- zirconium-doped wurtzite ZnO (2.08% of the cation sites) with 2.08% compensating cation vacancies, stress-free, one quasi-random Zn46ZrO48 cell: r2SCAN (remark: not checked against measurements) longitudinal sound speed along c at open circuit 6.18 km/s